DFT results

LDA predicts that a neutral Li vacancy in LiBaP (P-6m2) (54-atom cell) (remark: doubtful) has a total magnetic moment per cell of 0.161 Bohr magnetons and a highest spin moment of any atom of 0.029 Bohr magnetons.
MACE-MPA-0 (machine-learned potential) predicts that Ga5Co4Mn (P4/mmm) has a heat of formation of -0.26 eV atom⁻¹.
r2SCAN+D3(BJ) gives substitutional Pt on the Si site (Pt(Si)) in tantalum disilicide (P3212) (1 in every 18 substituted) a substitution energy of 0.72 eV.
PBEsol gives CuSr2O2ClI (I4mm) a density of states N(E) averaged over approximately E_F ± 0.4 eV of 0.165 states/eV per atom.
PBEsol gives the (11-20) surface of Ca2SnTe3 (P-3m1) (8.9 Å film) a conduction band minimum below the vacuum level of 3.14 eV.
r²SCAN gives Ni3Co2 (I4/mmm) a volume of 10.6 Å^3/atom.
BEEF-vdW predicts that Sb substituting for S in Zr5S2Se8 (P-1) (1 in 4) (remark: doubtful: it includes the strain energy of another functional's geometry) has a substitution energy of 2.88 eV.
MS1 predicts that the (001) surface of InGaTe3 (P21/c) (11.0 Å film) has an ionisation energy of 5.26 eV.